We ran r2SCAN+U on KFeGe3O8 (P-1, no. 2) and found that its shear modulus is 18 GPa and its Young's modulus is 47 GPa.
When ZnV2O4 (I41/a, no. 88) is calculated with r2SCAN+U, the shear modulus is 72 GPa and the Young's modulus is 191 GPa.
We ran r2SCAN+rVV10 on MgSn2Te4 (R-3m, no. 166) and found that its shear modulus is 16 GPa and its Young's modulus is 41 GPa.
When Sc3Zr7C9 (P1, no. 1) is calculated with DFT (r2SCAN), the shear modulus is 140 GPa and the Young's modulus is 335 GPa.
When Mg2Pt3O6(OH)4 (R-3, no. 148) is calculated with DFT (r2SCAN), the shear modulus is 27 GPa and the Young's modulus is 69 GPa.
We ran DFT (r2SCAN) on Ta2SiO7 (C2/c, no. 15) and found that its shear modulus is 72 GPa and its Young's modulus is 178 GPa.
When BiCu6O8 (R-3) is calculated with DFT (r2SCAN), the shear modulus is 35 GPa and the Young's modulus is 98 GPa.
We ran DFT (r2SCAN) on MnAl (C2/m) and found that its shear modulus is 78 GPa and its Young's modulus is 183 GPa.